Calculations on one impact of a neutral 25 eV Kr atom on Si(100)-2×1 fully covered by Cl-Si-Si-Cl dimers (incident along the surface normal, aim point 0.1 Å from the topmost Si, trajectory 0.75 Å from Cl (1.9 Å above the top) and 0.10 Å from a top Si, T = 0 K, depth measured down from the topmost host atom (negative above)) with r²SCAN molecular dynamics (remark: one trajectory, not a mean) yield a kinetic energy of the projectile (at 1.3 fs) of 25.02 eV, a kinetic energy of the projectile (at 9.8 fs) of 24.95 eV, a kinetic energy of the projectile (at 18.5 fs) of 24.12 eV, a kinetic energy of the projectile (at 27.4 fs) of 19.47 eV, a kinetic energy of the projectile (at 33.6 fs) of 13.45 eV and a kinetic energy of the projectile (at 40.3 fs) of 8.75 eV.

Calculations on the band of the rock of CH3 bonded to Si (mixed with the antisymmetric Si-C stretch of CH3 bonded to Si; the 2nd highest in wavenumber of 3 such; 2 modes per cell) at the reacting site before the step O-SiMe3* + WF6 → O-WF5* + SiMe3F (earlier: SiMe3(NMe2) binds at O-H and loses NMe2 as HNMe2) on α-cristobalite SiO$_2$(101) slab bearing 4.9 single silanols (≡Si-OH) per square nanometer of surface (cell covering 1.6 square nanometres) with r²SCAN+rVV10 (remark: such values missed their lab check in r2SCAN+rVV10) yield a harmonic wavenumber of the band's lowest mode of 758 cm-1 and a harmonic wavenumber of the band's highest mode of 768 cm-1.

Calculations on a C atom (bonded to O, and to 3 Co of the surface) of intact adsorbed CO on bare Co(0001) slab (adsorption density 1.19 nm⁻²) with r²SCAN+rVV10 yield a bond length C-O of 1.18 Å, a shortest bond length C-Co (to the surface) of 1.96 Å, a longest bond length C-Co (to the surface) of 1.99 Å and a height above the adsorbate-free surface's top heavy atom of 1.5 Å.

Calculations on a surface As atom (bonded to H and 3 In; 0.4 Å below the adsorbate-free surface's top heavy atom) beside the adsorbed product of the step H2 → H* + H* (H2 dissociates at a bond to H) on InAs(110) (clean surface) (adsorption density 0.64 nm⁻²) with r²SCAN+rVV10 (remark: the product may have lower forms) yield a bond length As-H of 1.51 Å, a shortest bond length As-In of 2.63 Å and a longest bond length As-In of 2.75 Å.

Calculations on Ir substituting for one Ru atom in the top layer of the Al/Ru-terminated RuAl(110) surface with RPBE on rescaled rev-vdW-DF2 geometries (remark: the same calculation in rev-vdW-DF2 missed its lab check on pure metals) yield a substitution energy (Ir taken from solid Ir, Ru returned to solid Ru) of -0.81 eV and a segregation energy (from the like site 4.2 Å deep, negative if this site is favored) of 0.02 eV.

Calculations on an O atom (neighbours Ga at 1.88 Å (which has 3 O), Ga at 1.96 Å (5 O), Ga at 2.13 Å (6 O), In at 2.30 Å (6 O); 3.51 Å from the defect) at an O vacancy holding one H (charge 0; as H on metal; the missing O was bonded to 1 In and 2 Ga; nearest metals Ga at 1.8 Å, Ga at 1.9 Å, In at 2.5 Å, In at 3.3 Å and Ga at 3.4 Å) in amorphous indium gallium oxide with an atomic In:Ga ratio of 1:2 with LAK on r²SCAN geometries (remark: a learned potential made the glass; this form is never the stable one in HSE06) yield a net s spin on the atom (in its PAW sphere) of 0.006 electrons and a net p spin on the atom (in its PAW sphere) of 0.050 electrons.

With rev-vdW-DF2, we obtain for CH$_3$CH(CH$_3$)OH* → CH$_3$C(CH$_3$)OH* + H* on Ru(0001) at a p-cymene precoverage of 0.6 nm⁻² (1.59 nm² cell, cymene: p-cymene) (remark: this method missed its lab check on clean surfaces' barriers) an activation barrier from the adsorbed reactant of 0.85 eV.

With DFT (r2SCAN), we obtain for a N-on-B antisite in h-boron nitride (total spin moment of 0 μB in the 0 charge state and 1 μB in the -1 charge state) (remark: the same atoms are lower as another defect; one vibration describes it poorly; from an extrapolated curve; such values missed their lab check) a Huang Rhys factor (charge -1, from the geometry of charge 0) of 52.

Calculations on the gas-phase dissociative ionization e⁻ + RhCp(NCMe) → Rh(NCMe)⁺ (rearranged) + Cp + 2 e⁻ (NCMe: acetonitrile) with B2GP-PLYP-D3(BJ)//ωB97X-D3(BJ) (remark: not checked against measurements) yield a thermochemical threshold energy at 0 K of 10.12 eV.

Calculations on a substitutional P impurity at the Si site next to a substitutional B impurity at the Si site in disilicon dinitride oxide (Cmc2$_1$) (charge state 0, C1 symmetry) with PBEsol at r²SCAN's lattice yield a bond length P-O (at the defect) of 1.490 Å and a mean distance from B to 3 N neighbours (for the defect's B) of 1.491 Å.

Calculations on a surface Al atom (bonded to 3 O, and to O of the adsorbate; 0.1 Å below the adsorbate-free surface's top heavy atom) beside reacted acetic acid (split into C2H3O2 (on Al) and H (on O)) on bare amorphous Al2O3 (coverage 0.90 per nm²) with r²SCAN ΔSCF on r²SCAN+rVV10 geometries (remark: one small patch, and a learned potential made the glass; its calibration, in a metal, may not carry over; other products may be lower) yield a core-level Al 2p3/2 binding energy (from the vacuum level of the adsorbate-free surface, calibrated to one measured line) of 79.82 eV.

Calculations on Re5/Ta(110) (putative global minimum, unreacted with the surface) with r²SCAN+rVV10 (remark: this method missed its lab check; the program warned about an electronic state) yield an energy to detach one atom as an isolated adatom of 0.40 eV.

Calculations on a Zn atom (bonded to 4 O; 2.36 Å from the defect) at an O vacancy (charge 0; the missing O was bonded to 1 Ga and 3 Zn; nearest metals Zn at 1.6 Å, Ga at 1.6 Å, Zn at 2.4 Å, Zn at 2.4 Å and Ga at 3.2 Å) in amorphous gallium zinc oxide with an atomic Ga:Zn ratio of 1:5 with DFT (r2SCAN) (remark: not checked against measurements; a learned potential made the glass; with the core hole its sign may differ) yield an initial-state Zn 1s binding-energy shift (relative to its element's mean in the defect-free film) of 0.28 eV and an initial-state Zn 1s binding-energy shift (relative to the same atom without the defect) of 0.02 eV.

Calculations on an O atom (bonded to 3 In; 3.88 Å from the defect) at interstitial H (charge -1; as a hydroxyl; nearest metals In at 2.3 Å, In at 2.6 Å, In at 2.7 Å, In at 2.9 Å and In at 3.0 Å) in amorphous-phase In$_2$O$_3$ with DFT (r2SCAN) (remark: such values missed their lab check; a learned potential made the glass; metals trap two of the electrons, and in HSE06 such forms are almost never as stable as charge +1; includes a lasting rearrangement of the glass; the sign means little, as η is near 1) yield a quadrupole coupling C_Q of ¹⁷O of 3.96 MHz and a field-gradient asymmetry η of 0.93.

With rev-vdW-DF2//r²SCAN+rVV10, we obtain for the ligand transfer F* + SOCl2 → Cl* + SOFCl, which hands Cl to a top Zr atom (originally bonded to 6 F) on ($\bar{1}$11)-oriented β-ZrF$_4$ surface (simulation cell with a 1.80 nm² cross-section parallel to the surface) (remark: r2SCAN+rVV10 missed its lab check on barriers; the barrier may be largely the molecule's release from another site) an activation barrier (from the adsorbed state) of 1.31 eV, a transition-state energy (relative to the separated reactants) of 0.81 eV and a reverse barrier (from the adsorbed products) of -0.03 eV.

With DFT (r2SCAN), we obtain for gallium oxide (R$\bar{3}$c) (corundum-type, under pure shear stress along [$\bar{1}$100] on (0001)) (remark: past the first instability in r2SCAN) a strain normal to the plane (at 17.5% shear strain) of 1.8 %, a strain normal to the plane (at 21% shear strain) of 2.7 %, a strain normal to the plane (at 22.8% shear strain) of 3.1 % and a strain normal to the plane (at 24.5% shear strain) of 3.6 %.

Calculations on the intermediate in the aqueous cleavage of the Si-C bond of Si(OH)2F-CH2SiH3 (a cluster model of SiC or SiCO) by OH⁻ with N(CH3)4⁺ (3 further explicit waters, etchant at 1 mol/L, its parts already together, associative path; at this point: adduct) with ωB97M-V/SMD//B3LYP-D4 yield a Si-C Wiberg bond order (bond to the leaving group) of 0.73, an intrinsic atomic orbital charge on the central Si of 1.81 e and an intrinsic atomic orbital charge on the leaving C of -1.12 e.

Calculations on an O atom (bonded to 1 Ga and 2 Zn; 2.85 Å from the defect) at an O vacancy (charge +2; the missing O was bonded to 2 In, 1 Ga and 1 Zn; nearest metals In at 2.0 Å, Ga at 2.1 Å, In at 2.6 Å, Zn at 2.8 Å and Zn at 3.2 Å) in a-InGaZnO (In:Ga:Zn = 3:1:2) with HSE06 on r²SCAN geometries (remark: such values missed their lab check; a learned potential made the glass; includes a lasting rearrangement of the glass) yield a quadrupole coupling C_Q of ¹⁷O of 4.39 MHz.

Calculations on an interstitial Cl atom in RuTi (Pm$\bar{3}$m) (p(Cl$_2$) = 1 bar, compound formation neglected) with DFT (r2SCAN) (remark: not checked against measurements) yield a log10 of the solubility in Cl atoms per host atom (100 °C) of -73.9, a log10 of the solubility in Cl atoms per host atom (400 °C) of -43.1 and a log10 of the solubility in Cl atoms per host atom (800 °C) of -28.8.

With r²SCAN on HSE06 geometries, we obtain for Na on Mg's site next to Ti on Mg's site in MgO (Fm-3m) (charge 0, spin 1/2, about Cs symmetry, nucleus: O with 5 Mg at 2.11 to 2.13 Å and 1 Ti at 2.12 Å, 2.12 Å from the atom with the most spin) (remark: in a test radical the isotropic part was over 25% off the all-electron value) an isotropic ¹⁷O hyperfine coupling a of -2.12 MHz and an axial ¹⁷O hyperfine coupling b (A∥ = a + 2b) of -3.30 MHz.

Calculations on a Zn atom (bonded to 4 O; 3.89 Å from the defect) at interstitial H (charge +1; as a hydroxyl; nearest metals Ga at 2.4 Å, Zn at 2.7 Å, Ga at 2.8 Å, Zn at 2.8 Å and Ga at 3.4 Å) in amorphous gallium zinc oxide with an atomic Ga:Zn ratio of 1:1 with DFT (r2SCAN) (remark: such values missed their lab check; a learned potential made the glass; the sign means little, as η is near 1) yield a quadrupole coupling C_Q of ⁶⁷Zn of -22.9 MHz and a field-gradient asymmetry η of 0.91.

With DD-r²SCAN, we obtain for a substitutional N impurity at the O site in anatase titanium dioxide (I4$_1$/amd) (μ$_{tot}$(q = +3) = 2 μB, μ$_{tot}$(q = +2) = 1 μB, q = +3 in a metastable atomic configuration) (remark: one charge is never the lowest (negative U); one vibration describes it poorly; such values missed their lab check) a Huang Rhys factor (charge +3, from the geometry of charge +2) of 52, an effective phonon energy (charge +3, along the +3/+2 configuration coordinate) of 26 meV, a Huang Rhys factor (charge +2, from the geometry of charge +3) of 50, an effective phonon energy (charge +2, along the +3/+2 configuration coordinate) of 29 meV and an emission width at 0 K (electron capture at charge +3) of 0.49 eV.

With binary-encounter-Bethe (BEB) theory on G0W0 levels//ωB97X-D3(BJ), we obtain for gaseous Ni(CO)3(PMe3) (name: tricarbonyl(trimethylphosphine)nickel) (remark: not checked against measurements) a total electron-impact ionization cross section at 8 eV of 0.0877 Å², a total electron-impact ionization cross section at 10 eV of 0.692 Å², a total electron-impact ionization cross section at 12 eV of 1.42 Å², a total electron-impact ionization cross section at 15 eV of 2.98 Å², a total electron-impact ionization cross section at 20 eV of 8.01 Å² and a total electron-impact ionization cross section at 30 eV of 16.1 Å².

Calculations on V_In near the interface of coherently strained In$_{0.5}$Ga$_{0.5}$As on InP(001) (3.7 Å into the InP from interface 1, site bonded to 4 P) with hybrid DFT (HSE06) (remark: one site in one model; a metastable level; this method missed its lab check) yield a vertical level above valence band of In0.5Ga0.5As (charge -2 to -3) of 0.87 eV, a relaxation energy after the vertical transition (charge -2 to -3) of 0.38 eV, a vertical level above valence band of In0.5Ga0.5As (charge -3 to -2) of 0.29 eV, a relaxation energy after the vertical transition (charge -3 to -2) of 0.19 eV and a mass-weighted displacement ΔQ between the charge states (-2/-3) of 4.7 amu^½ Å.

Calculations on an interstitial F atom next to a substitutional Ba impurity at the Hf site in monoclinic hafnium oxide (P2$_1$/c) (charge 0, spin 1/2, about C1 symmetry, nucleus: Hf with 7 O at 2.05 to 2.19 Å, 2.08 Å from the atom with the most spin) with DD-PBE0 on HSE06 geometries (remark: a lower, rearranged state exists) yield a net spin on the atom (in its Voronoi cell) of -0.018 electrons.

Calculations on an Al vacancy near the interface of SiO$_2$ on the polar faces of Al$_{0.25}$Ga$_{0.75}$N (1.4 Å deep in Al$_{0.25}$Ga$_{0.75}$N from interface 2, the N-polar (000$\bar{1}$) face of Al$_{0.25}$Ga$_{0.75}$N in contact with SiO$_2$, 4-fold N coordinated) with TASK (remark: one site in one model; a metastable level in HSE06; the defect moves or rebonds away from this site; includes a wider rearrangement of the stack; the same calculation in HSE06 missed its lab check) yield a transition level above valence band of Al0.25Ga0.75N (+1/-1) of 1.14 eV.

Calculations on gaseous MnCl(CO) (name: carbonylchloromanganese) with binary-encounter-Bethe (BEB) theory on G0W0 levels//ωB97X-D3(BJ) (remark: not checked against measurements) yield a total electron-impact ionization cross section at 8 eV of 0.0396 Å², a total electron-impact ionization cross section at 10 eV of 0.182 Å², a total electron-impact ionization cross section at 12 eV of 0.571 Å², a total electron-impact ionization cross section at 15 eV of 1.77 Å², a total electron-impact ionization cross section at 20 eV of 3.81 Å² and a total electron-impact ionization cross section at 30 eV of 6.82 Å².

Calculations on an O atom (bonded to 3 Ga; 3.20 Å from the defect) at interstitial H (charge +1; as a hydroxyl; nearest metals Zn at 2.4 Å, Ga at 2.6 Å, In at 2.7 Å, Ga at 2.9 Å and Ga at 3.3 Å) in a-InGaZnO (In:Ga:Zn = 1:4:1) with DFT (r2SCAN) (remark: such values missed their lab check; a learned potential made the glass) yield a quadrupole coupling C_Q of ¹⁷O of 4.05 MHz and a field-gradient asymmetry η of 0.53.

Calculations on interstitial Pt in 4H-SiC (P63mc) (4H polytype, neutral, 1e20 defects/cm³, averaged over directions) with r²SCAN + T-matrix and Boltzmann transport (remark: this method missed its lab check) yield a lattice thermal conductivity at 200 K of 126 W/(m K), a lattice thermal conductivity at 400 K of 79.7 W/(m K) and a lattice thermal conductivity at 600 K of 61.9 W/(m K).

Calculations on the oxidation of the Si–Si bond in the silicon cluster model Si(OH)$_3$–SiH$_2$F by aqueous peracetic acid (3 additional explicit water molecules, 1 M etchant, stepwise oxidation) with ωB97M-V/SMD//B3LYP-D4 (remark: this method missed its lab check) yield an electronic energy of the reactant complex relative to the separated reactants of -47.2 kJ/mol, an electronic energy of the first transition state relative to the separated reactants (Si-O forms and H transfer) of -31.1 kJ/mol, an electronic energy of the intermediate relative to the separated reactants (with the bond whole) of -35.7 kJ/mol, an electronic energy of the second transition state relative to the separated reactants (Si-O forms, Si-Si breaks and O-O breaks) of -11.2 kJ/mol and an electronic energy of the product complex relative to the separated reactants of -645.4 kJ/mol.

Calculations on MgZnO2 (Pmc21) with Ge on 6.25% of the Zn sites (1.3×10²¹ cm⁻³) (ordered alloy, periodic array of neutral dopants, at the undoped r2SCAN lattice, site symmetry m, no spin-orbit coupling) with LAK on r²SCAN geometries (remark: not checked against measurements; another form is close in energy, and other methods may prefer it) yield a theoretical mean energy of the lowest impurity band in the gap (above the valence band edge) of 0.20 eV, a theoretical bottom of the lowest impurity band in the gap (above the valence band edge) of 0.10 eV, a theoretical top of the lowest impurity band in the gap (above the valence band edge) of 0.25 eV, a filling of the lowest impurity band in the gap of 100 %, a share on Ge of the lowest impurity band in the gap of 7 % and a share on Ge's neighbors of the lowest impurity band in the gap of 20 %.

Calculations on an O atom (bonded to 3 In and 1 Zn at 2.02 to 2.26 Å) in amorphous In-Zn oxide (In:Zn = 1:2) (defect-free, quenched sample 3) with r²SCAN with semicore states (remark: such values missed their lab check; a learned potential made the glass) yield a quadrupole coupling C_Q of ¹⁷O of -2.68 MHz.